{"formula": "bare Si(100), with buckled dimers (p(2×2))", "case": "surface Si atom (bonded to 3 Si, and to Ti of the adsorbate; 0.4 Å below the adsorbate-free surface's top heavy atom) beside intact adsorbed TiI4, coverage 0.85 per nm²", "xc": "HSE06 ΔSCF on r2SCAN+rVV10 geometries", "remark": "its lab check passed, but had no case like this; at best metastable, as a reacted form is lower; less sure, as electrons probably drifted into a level that the hole pulls down", "Si 2p3/2 core ionization energy (relative to the vacuum level of the surface with no adsorbate, calibrated using one experimental peak) [eV]": 103.99, "ΔBE(Si 2p3/2) vs. the substrate peak [eV]": -0.30}
{"formula": "H-terminated Si0.5Ge0.5(100)-(2×1) (one H per dimer atom)", "case": "surface Si atom (bonded to H, Si and Ge, and to Cl of the adsorbate; 0.1 Å below the adsorbate-free surface's top heavy atom) beside reacted GaCl3 (inserted into a surface Ge-Si bond), at a coverage of 0.82/nm²", "xc": "PBEsol ΔSCF on r2SCAN+rVV10 geometries", "remark": "its lab check passed, but had no case like this; one random arrangement of the alloy; other products may be lower", "Si 2p3/2 core ionization energy (relative to the vacuum level of the surface with no adsorbate, calibrated using one experimental peak) [eV]": 105.16, "ΔBE(Si 2p3/2) vs. the substrate peak [eV]": 1.08}